DFT results

We ran r²SCAN+U on the strontium copper oxide Sr2CuO3 [Immm] and found that its magnetic moment per atom is 0.0 μB per atom.
When TiVAl4 intermetallic [I4_1md] is calculated with DFT (PBEsol), the magnetic moment per atom is 0.0 μB per atom.
We ran r²SCAN+rVV10 on GaCuGeP3 [Pmna] and found that its magnetic moment per atom is 0.0 μB per atom.
We ran r2SCAN meta-GGA on the manganese hafnium tantalum nitride MnHf2TaN5 [C2] and found that its magnetic moment per atom is 0.0 μB per atom.
When NbAu7 intermetallic [Pmmm] is calculated with r2SCAN meta-GGA, the magnetic moment per atom is 0.0 μB per atom.
We ran r2SCAN meta-GGA on SrZn2Sn2 intermetallic [P2_1/m] and found that its magnetic moment per atom is 0.0 μB per atom.
When ReO3-type FeF3 [Pm-3m] is calculated with r²SCAN+U, the magnetic moment per atom is 0.0 μB per atom.
When the silver indium aluminum telluride Ag2InAlTe4 [I-4] is calculated with r²SCAN+rVV10, the magnetic moment per atom is 0.0 μB per atom.
We ran r2SCAN meta-GGA on BaVAg6 [P4/nmm] and found that its magnetic moment per atom is 0.0 μB per atom.
When the calcium chromium oxide CaCr3O4 [Pm-3n] is calculated with r²SCAN+U, the magnetic moment per atom is 0.0 μB per atom.
When Mo2MnIr9 [P63/mmc] is calculated with r²SCAN+rVV10, the magnetic moment per atom is 0.3 μB per atom.
We ran r²SCAN+rVV10 on AsF [P1] and found that its magnetic moment per atom is 0.0 μB per atom.
We ran r²SCAN+rVV10 on ZrSn2O6 [Pbcn] and found that its magnetic moment per atom is 0.0 μB per atom.
When the bismuth aluminum telluride BiAl3Te6 [P-31m] is calculated with r²SCAN+rVV10, the magnetic moment per atom is 0.0 μB per atom.
When Zn2Sc2O5 [Pnnm] is calculated with r2SCAN meta-GGA, the magnetic moment per atom is 0.0 μB per atom.
We ran r2SCAN meta-GGA on the yttrium zirconium oxide Y2Zr2O7 [P-1] and found that its magnetic moment per atom is 0.0 μB per atom.
We ran r2SCAN meta-GGA on ZnSiO3 [Cm] and found that its magnetic moment per atom is 0.0 μB per atom.
We ran r²SCAN+U on the nickel hafnium oxide Ni3HfO5 [P2_1/c] and found that its magnetic moment per atom is 0.0 μB per atom.
When GeTa2O7 [C2] is calculated with r²SCAN+rVV10, the magnetic moment per atom is 0.0 μB per atom.
We ran r2SCAN meta-GGA on the barium yttrium titanium oxide BaY2TiO6 [Cmc2_1] and found that its magnetic moment per atom is 0.0 μB per atom.
We ran r2SCAN meta-GGA on RbLuSb2O7 [Ima2] and found that its magnetic moment per atom is 0.0 μB per atom.
When VPd5 intermetallic [Cmmm] is calculated with DFT (PBEsol) (remark: the magnetic order is undecided), the magnetic moment per atom is 0.1 μB per atom.
When CrSeBr [P-3m1] is calculated with r²SCAN+rVV10 (remark: the magnetic order is undecided), the magnetic moment per atom is 1.0 μB per atom.
We ran r²SCAN+rVV10 on MoSi2O7 [I2_12_12_1] and found that its magnetic moment per atom is 0.0 μB per atom.
When MoCo3Ni3 intermetallic [P2_1/m] is calculated with r2SCAN meta-GGA (remark: the magnetic order is undecided), the magnetic moment per atom is 0.8 μB per atom.
We ran r²SCAN+rVV10 on Bi2GeSe5 [P2_1/c] and found that its magnetic moment per atom is 0.0 μB per atom.
When Na2MgPb intermetallic [Cmcm] is calculated with r2SCAN meta-GGA, the magnetic moment per atom is 0.0 μB per atom.
When YC3N5 [P2/m] is calculated with r²SCAN+rVV10, the magnetic moment per atom is 0.0 μB per atom.
When YTi3Sb4 [Fmmm] is calculated with r²SCAN+rVV10, the magnetic moment per atom is 0.0 μB per atom.
When PdGeAs2 [Pna2_1] is calculated with r²SCAN+rVV10, the magnetic moment per atom is 0.0 μB per atom.
We ran r2SCAN meta-GGA on V4Ti4Sr7NaN16 [Cm] and found that its magnetic moment per atom is 0.0 μB per atom.
We ran r²SCAN+rVV10 on Mg2Si [Fm-3m] and found that its magnetic moment per atom is 0.0 μB per atom.